Calculated properties

rVV10 run on Ge2SbInTe5 [P3m1], P3m1 ordered phase, 10% dissimilar pairs finished: density of states within about 0.4 eV of the Fermi energy = 0.383 states/eV per atom, relative energy vs. the P3m1 ordering with 20% heteroatomic pairs = 2.391 meV per atom
r2SCAN+rVV10 run on Au3InSn4 [P-3m1], -2.25% biaxial strain in the (11-20) plane finished: density of states within about 0.4 eV of the Fermi energy = 0.391 states/eV per atom
revPBE run on Mn2FeTe3 [R-3c], at a pressure of 4 GPa finished: density of states within about 0.4 eV of the Fermi energy = 1.048 states/eV per atom, spin polarisation in the vicinity of the Fermi level = -29.75 %, largest local spin magnetic moment μ_spin = 2.135 Bohr magnetons
PBEsol run on Co5Pt2SiGe3 [P-6m2], at a pressure of 6 GPa finished: density of states within about 0.4 eV of the Fermi energy = 0.887 states/eV per atom, spin polarisation in the vicinity of the Fermi level = -43.51 %, largest local spin magnetic moment μ_spin = 1.357 Bohr magnetons
PBE+D3(BJ) run on AlBP2 [P3m1] finished: density of states within about 0.4 eV of the Fermi energy = 0.308 states/eV per atom
vdW-DF-C09 run on cadmium monoxide (CdO) [Fm-3m] (remark: doubtful) finished: density of states within about 0.4 eV of the Fermi energy = 0.045 states/eV per atom
PBE run on TaNbW2Si8 [Cmmm], Cmmm ordered phase, 100% dissimilar pairs finished: density of states within about 0.4 eV of the Fermi energy = 0.253 states/eV per atom
PBEsol run on Pb2FeNbO6 [Fm-3m], spin-restricted (remark: doubtful) finished: density of states within about 0.4 eV of the Fermi energy = 0.418 states/eV per atom
r²SCAN run on BaSb2 [Pa-3] finished: density of states within about 0.4 eV of the Fermi energy = 1.202 states/eV per atom
PBEsol run on Mg6AuAg [I4/mmm] finished: density of states within about 0.4 eV of the Fermi energy = 0.338 states/eV per atom, relative energy vs. the P4/mmm ordering with 33% heteroatomic pairs = 2.828 meV per atom
optB88-vdW run on Ti3CN2 [C2/m] finished: density of states within about 0.4 eV of the Fermi energy = 0.366 states/eV per atom
GFN1-xTB (tight binding) run on NbTi3O8 [Immm], -1% (001) biaxial strain (remark: doubtful: the average over energy may be far from the value at the Fermi level itself, and can even change the other way) finished: density of states within about 0.4 eV of the Fermi energy = 0.393 states/eV per atom
LDA run on Ni2AuSn [P4/mmm] finished: density of states within about 0.4 eV of the Fermi energy = 0.632 states/eV per atom
r²SCAN run on ZrMoN2 [C2/m] (remark: doubtful: the average over energy may be far from the value at the Fermi level itself, and can even change the other way) finished: density of states within about 0.4 eV of the Fermi energy = 0.372 states/eV per atom
PBE run on CsKNO8I [I-4m2], -1.2% [110] uniaxial strain (remark: doubtful: the average over energy may be far from the value at the Fermi level itself, and can even change the other way) finished: density of states within about 0.4 eV of the Fermi energy = 0.638 states/eV per atom
r²SCAN run on Pb2SnHgTe4 [P4mm] (remark: doubtful) finished: density of states within about 0.4 eV of the Fermi energy = 0.211 states/eV per atom